PET-OMat-S (machine-learned potential) predicts that zinc on the copper site in CuYF6 (R-3) (1 out of 4) has a substitution energy E_sub of -1.2 eV.
r2SCAN+D3(BJ)-ATM gives rhenium on the indium site in InSb (P3m1) (1 out of 18) (remark: doubtful: it includes the strain energy of another functional's geometry) a substitution energy E_sub of 3.6 eV.
r2SCAN predicts that Sn substituting for Al in MnAl12 (Im-3) (1 in 24) has a substitution energy E_sub of 0.9 eV.
WC predicts that Ge substituting for As in In6P3As2Sb (P1) (1 in 6) (remark: doubtful: it includes the strain energy of another functional's geometry) has a substitution energy E_sub of 1.1 eV.
PBEsol predicts that cadmium on the silver site in Sn2Au2CuAg (C2/m) (1 out of 6) has a substitution energy E_sub of 0.1 eV.
HSE06 gives silicon on the boron site (site 2 of 2) in LuCa4B3O10 (Cm) (1 out of 6) (remark: doubtful: the cell isn't fully relaxed) a substitution energy E_sub of 2.3 eV.
r2SCAN predicts that Bi substituting for Se (site 3 of 5) in Pb2Sn4SSe5 (P1) (1 in 10) has a substitution energy E_sub of 1.8 eV.
r2SCAN gives bismuth on the selenium site in a sheet of ZrSeTe (1 out of 12) (remark: doubtful) a substitution energy E_sub of 2.6 eV.
PBEsol gives rhodium on the titanium site in TiO2-II (1 out of 8) a substitution energy E_sub of 7.6 eV.
r2SCAN gives Cd substituting for Ca (12-fold site) in Ca3Pd9B2Sn (P-3m1) (1 in 6) a substitution energy E_sub of 1.1 eV.
LDA gives magnesium on the germanium site in GeS2 (P42/nmc) (1 out of 8) (remark: doubtful: it includes the strain energy of another functional's geometry) a substitution energy E_sub of -0.1 eV.
r2SCAN gives Sb substituting for Te (site 2 of 7) in W4STe7 (Cm) (1 in 14) (remark: doubtful: it includes the strain energy of another functional's geometry) a substitution energy E_sub of 1.2 eV.
rVV10 predicts that Ta substituting for Nb in NbTe5 (Cmcm) (1 in 6) has a substitution energy E_sub of 0.4 eV.
r2SCAN+SOC predicts that phosphorus on the tellurium site (next to 1 Cd and 3 Zn) in ZnCdSeTe (Pm) (1 out of 8) (remark: doubtful: it includes the strain energy of another functional's geometry) has a substitution energy E_sub of 1.4 eV.
r2SCAN+D4 gives Br substituting for Se in KCuSe (P63/mmc) (1 in 8) a substitution energy E_sub of 1.4 eV.
MACE-MPA-0 (machine-learned potential) predicts that copper on the gold site in Au3Co2Ti3 (P-62m) (1 out of 9) has a substitution energy E_sub of 0.5 eV.
r2SCAN+D3(BJ)+SOC predicts that selenium on the phosphorus site in La8SbP3Te4 (R-3m) (1 out of 6) (remark: doubtful: it includes the strain energy of another functional's geometry) has a substitution energy E_sub of -0.7 eV.
HSE06 gives sodium on the silicon site in orthorhombic BeSiN2 (Pna21) (1 out of 8) a substitution energy E_sub of 10.1 eV.
rVV10 predicts that lanthanum on the niobium site in 2H-NbS2 (1 out of 8) has a substitution energy E_sub of 0.9 eV.
vdW-DF-cx predicts that titanium on the nickel site in 2H-NiBaO3 (1 out of 6) has a substitution energy E_sub of -6.7 eV.
PET-OMat-S (machine-learned potential) predicts that antimony on the tantalum site in MoNb2TaS8 (P-6m2) (1 out of 4) (remark: doubtful: it includes the strain energy of another functional's geometry) has a substitution energy E_sub of 4.8 eV.
SOGGA predicts that titanium on the scandium site (12-fold site) in RhSc3 (Pnma) (1 out of 24) (remark: doubtful: it includes the strain energy of another functional's geometry) has a substitution energy E_sub of 0.5 eV.
TM gives iridium on the aluminum site in cubic double perovskite NbAlSr2O6 (1 out of 4) (remark: doubtful: it includes the strain energy of another functional's geometry) a substitution energy E_sub of 6.9 eV.
PBEsol gives bromine on the sulfur site in TiS (P63/mmc) (1 out of 18) a substitution energy E_sub of 2.2 eV.
PBEsol gives germanium on the tellurium site in stannite-type SnHgCu2Te4 (1 out of 16) a substitution energy E_sub of 1.2 eV.
vdW-DF-cx gives lithium on the aluminum site in w-AlN (1 out of 36) (remark: doubtful: it includes the strain energy of another functional's geometry) a substitution energy E_sub of 5.9 eV.
LDA predicts that rhodium on the zirconium site in rock-salt ZrC (1 out of 16) (remark: doubtful: it includes the strain energy of another functional's geometry) has a substitution energy E_sub of 4.6 eV.
LDA predicts that germanium on the gallium site (site 2 of 8) in Ga8Se5S3 (P3m1) (1 out of 24) (remark: doubtful: it includes the strain energy of another functional's geometry) has a substitution energy E_sub of 1.8 eV.
PBEsol gives fluorine on the oxygen site (site 5 of 8) in SnHf2GeO8 (Pm) (1 out of 16) a substitution energy E_sub of 0.5 eV.
TM predicts that bismuth on the tin site (site 1 of 2) in Sn6AsTe3S2 (C2/m) (1 out of 18) (remark: doubtful: it includes the strain energy of another functional's geometry) has a substitution energy E_sub of 0.2 eV.
PBEsol gives Fe substituting for Ru in Ru2Co (P-3m1) (1 in 18) a substitution energy E_sub of -0.1 eV.
LDA predicts that Sb substituting for Ta (next to 13 Ta and 1 Te) in a sheet of Ta5Te2 (1 in 20) (remark: doubtful: it includes the strain energy of another functional's geometry) has a substitution energy E_sub of 0.4 eV.